First-principles data

Compound & Space group & Case & Theory & Density of states within about 0.4 eV of the Fermi energy [states/eV per atom] \\
\hline
ordered In0.75Ga0.25Sb & C2 & neutral v_In (site 2 of 2), 24 atoms per supercell & DFT (PBEsol) & 0.452 \\